formula	space group	method	remark	formation energy referenced to the P4/mmm phases of Ba6GaBiO2 and Sr6GaBiO2 [meV per atom]
BaSr5GaBiO2	P4/mmm	SevenNet-l3i5 (machine-learned potential)	doubtful: the cell and its end members may not have kept one structure	12.46